Simulation summary

Q: What does HISS give for O-deficient site (V_O) with added N close to the a-SiO2/a-InGaZnO4 interface (3.3 Å deep in a-InGaZnO4, measured from interface 1) (remark: one site in one model; includes a wider rearrangement of the stack; a lower structure may be missing; the passivant doesn't stay bonded at the defect; an unsure charge correction; not checked against measurements)?
A: The reaction energy for defect passivation using N2 molecules as source or sink of atoms, Fermi level at the middle of the amorphous InGaZnO4 band gap (exothermic negative) is -1.25 eV and the defect passivation energy using NH3 precursor, 3/2 H2 released, mid-gap Fermi level of amorphous InGaZnO4 (negative = energy released) is -0.02 eV.

Task: estimate the HISS result for O-deficient site (V_O) with added N close to the a-Al2O3/a-InGaZnO4 interface (1.4 Å deep in a-Al2O3, measured from interface 2) (remark: one site in one model; a nearby site is lower; a lower state of another sort isn't counted; a lower structure may be missing; the passivant doesn't stay bonded at the defect; includes a wider rearrangement of the stack; an unsure charge correction; not checked against measurements).
Answer: reaction energy for defect passivation using N2 molecules as source or sink of atoms, Fermi level at the middle of the amorphous InGaZnO4 band gap (exothermic negative) 1.59 eV and defect passivation energy using NH3 precursor, 3/2 H2 released, mid-gap Fermi level of amorphous InGaZnO4 (negative = energy released) 2.82 eV